First-principles data

Crystal	Space group	System	Functional	Remark	Result
clinopyroxene GeMgO3	-	Sn_Ge, substitution level 1/8	PBEsol+D3	doubtful: it includes the strain energy of another functional's geometry	energy of substitution 1.1 eV
Fr2Ni3Te4	Fmmm, #69	-	HSE	-	calculated energy gap 1.5 eV